Calculated properties

* HfTiMoAl (P4mm): r2SCAN Fermi-level density of states 0.54 per eV per atom
* MgZrPtCu (F-43m): r2SCAN Fermi-level density of states 0.61 per eV per atom
* YZr2Zn9 (R-3m): r2SCAN Fermi-level density of states 0.43 per eV per atom
* CrMn6GaN2 (P4/mmm): r2SCAN Fermi-level density of states 0.32 per eV per atom